First-principles data

[hybrid DFT (HSE06)] C14H8Cl4K2O5 in C2/c: calculated band gap Eg = 4.65 eV
[DFT (r2SCAN)] Hf2NbGe in P4/mmm: bare plasma frequency ωpl = 4.13 eV, root mean square (RMS) electron velocity on the Fermi surface = 4.07 ×10⁵ m/s, ρλ = 12.4 ×10⁻¹⁶ Ω m², minimum plasma frequency = 3.77 eV, ωp,max = 4.30 eV, electrical resistivity times electron mean free path (ρ·λ) for transport along the best axis = 11.1 ×10⁻¹⁶ Ω m²
[DFT (r2SCAN)] NaCaAlSi2O7 in Cmm2: electron effective mass m* = 0.48 m0
[r2SCAN+rVV10] RbPb3Cl7 in C2/m: Rb 4p electron count per atom (filled states) = 6.0, band center ε_4p − E_VBM of occupied Rb states = -9.28 eV, Pb 6s electron count per atom (filled states) = 2.0, band center ε_6s − E_VBM of occupied Pb states = -5.93 eV, Pb 6p electron count per atom (filled states) = 1.2, Cl 3p electron count per atom (filled states) = 5.5
[r2SCAN+U shifted to the HSE06 gap] SrMn2O4 in Pmmn: n(0) = 1.97, optical dielectric constant = 3.89, optical constant n at 589 nm = 2.02, optical anisotropy Δn in the long-wavelength limit = 0.233, Δn at 589 nm = 0.261, Abbe number (νd) = 26
[r2SCAN+rVV10] Cs2RuBr2F4 in Fmmm: electron effective mass for density of states calculations = 12 m0, effective density of states at the conduction band edge at 300 K = 1.1e+21 cm⁻³, spacing of the two lowest conduction bands in the spin channel of the CBM = 0.28 eV, mh* = 4.2 m0, hole DOS mass mdh = 4.6 m0, effective valence band density of states (300 K) = 2.5e+20 cm⁻³
[DFT (r2SCAN)] Mg2Pd4BiSb in R-3m: absorption cross section per particle volume (C_abs/V) for a small sphere immersed in water, 400 to 700 nm = 15 μm²/μm³, absorption cross section per particle volume (C_abs/V) for a small sphere immersed in water, 700 to 1350 nm = 8.6 μm²/μm³
[r2SCAN+U] Rb3VF6 in C2/m: paramagnetic Curie–Weiss temperature = -0.009 K
[DFT (r2SCAN)] CdGeTeO6 in P-31c: energy above the hull (EAH) = 0.0 meV/atom, E_coh = 4.14 eV atom⁻¹, density = 6.30 g/cm³, SOC-corrected formation energy = -1.432 eV atom⁻¹
[DFT (r2SCAN)] HfAg2 in I4/mmm: average QTAIM atomic volume of Hf = 15.3 Å³, average QTAIM atomic volume of Ag = 20.0 Å³
[r2SCAN+rVV10] Sr2La4Bi3O2 in I4/mmm: mean imaginary part of the interband dielectric function from 800 to 2500 nm = 11
[r2SCAN+rVV10] AgAu2Te4 in I41/a: Im ε_inter at ħω = 3 eV = 10, Im ε_inter at ħω = 5 eV = 7.9